DFT results

Within ωB97M-V//r2SCAN+rVV10, the reaction ScCl* + 2 F* → Sc vacancy + ScF2Cl(g) at a top Sc atom (originally bonded to 6 F) on ScF3(100) at its sixfold site (1.62 nm² cell) (remark: not checked against measurements; includes a rearrangement of the surface; the vacancy's form may be peculiar to r2SCAN+rVV10) is found to have an etch product desorption energy of 4.71 eV.
Within RPBE//r2SCAN+rVV10, the reaction LaH3* → La vacancy + LaH3(g) at a top La atom (originally bonded to 8 Cl) on LaCl3(10-10) surface (A = 1.96 nm² per surface cell) (remark: not checked against measurements) is found to have an etch product desorption energy of 4.17 eV.
Within r2SCAN+rVV10, the reaction Hf(CH3COO)4* + 4 H* (on O) → Hf vacancy holding 4 H + Hf(CH3COO)4(g) at a top Hf atom (originally bonded to 5 O) on pristine amorphous HfO2 surface (A = 1.19 nm² per surface cell) (remark: not checked against measurements; a state may be metastable; crowded by its periodic images; one patch of a glass that a learned potential made) is found to have an etch product desorption energy of 3.56 eV.
The reaction Al(TMEDA)* + 3 F* → Al vacancy + AlF3(TMEDA)(g) (TMEDA = tetramethylethylenediamine) at a top Al atom (originally bonded to 4 F and 2 O) on amorphous-phase AlOF (after surface restructuring, in a cell of 1.39 nm²) was studied in ωB97M-V//r2SCAN+rVV10 (remark: not checked against measurements; a state may be metastable; one site of one small amorphous model), where its etch product desorption energy equals 4.94 eV.
The reaction Zn(CH3)* + F* → ZnF(CH3)(g) at the added Zn atom (originally bonded to 5 F) on ZnF2(110) with one added ZnF2 unit (A = 1.65 nm² per surface cell) was studied in HSE06-D3(BJ)//r2SCAN+rVV10 (remark: not checked against measurements), where its etch product desorption energy equals 1.60 eV.
Within RPBE//r2SCAN+rVV10, the reaction Al(NH3)* + 3 F* → Al vacancy + AlF3(NH3)(g) at a top Al atom (originally bonded to 3 F and 3 O) on fluorinated α-Al2O3(0001), with 10.2 F per nm² (in a rebuilt form of the surface, 1.37 nm² cell) (remark: not checked against measurements; a state may be metastable; the starting site has a lower form; the surface has many rebuilt forms, and lower ones may exist) is found to have an etch product desorption energy of 2.95 eV.
The reaction InCl3(TMEDA)* + 3 H* (on O) → In vacancy holding 3 H + InCl3(TMEDA)(g) (TMEDA = tetramethylethylenediamine) at a top In atom (originally bonded to 5 O) on bare (111) facet of bixbyite-structured In2O3 (A = 1.78 nm² per surface cell) was studied in ωB97M-V//r2SCAN+rVV10 (remark: not checked against measurements; a state may be metastable; the last uptake includes an O atom's return to its site), where its etch product desorption energy equals 3.19 eV.
Within rev-vdW-DF2//r2SCAN+rVV10, the reaction ZrH3* + F* → Zr vacancy + ZrH3F(g) at a top Zr atom (originally bonded to 6 F) on (100)-oriented β-ZrF4 surface (A = 1.54 nm² per surface cell) (remark: not checked against measurements) is found to have an etch product desorption energy of 3.09 eV.
The reaction ZrCl3* + F* → Zr vacancy + ZrFCl3(g) at a top Zr atom (originally bonded to already come out onto the surface, 6.4 Å from its site, and has 6 F) on fluorinated (-111) facet of m-ZrO2 carrying 18.0 F per square nanometre (after surface restructuring, in a cell of 1.33 nm²) was studied in HSE06-D3(BJ)//r2SCAN+rVV10 (remark: not checked against measurements; the surface has many rebuilt forms, and lower ones may exist; the surface is metastable, as it has a lower form), where its etch product desorption energy equals 2.43 eV.
Within RPBE//r2SCAN+rVV10, the reaction Zr(py)* + 4 F* → Zr vacancy + ZrF4(py)(g) (py = pyridine) at a top Zr atom (originally bonded to 6 F) on (-111)-oriented β-ZrF4 surface (A = 1.80 nm² per surface cell) (remark: not checked against measurements; a state may be metastable) is found to have an etch product desorption energy of 0.22 eV.
The reaction Ga(HCOO)2* + F* → Ga vacancy + GaF(HCOO)2(g) at a top Ga atom (originally bonded to 3 F and 2 O) on fluorinated β-Ga2O3(010), with 11.6 F per nm² (1.37 nm² cell) was studied in HSE06-D3(BJ)//r2SCAN+rVV10 (remark: not checked against measurements; the surface is metastable, as it has a lower form), where its etch product desorption energy equals 5.33 eV.
Within rev-vdW-DF2//r2SCAN+rVV10, the reaction Cu(hfac)2* → Cu vacancy + Cu(hfac)2(g) at a top Cu atom (originally bonded to 4 Cl) on CuCl2(001) surface (A = 1.67 nm² per surface cell) (remark: not checked against measurements; a lower magnetic state may exist; its electronic state is in doubt) is found to have an etch product desorption energy of 1.31 eV.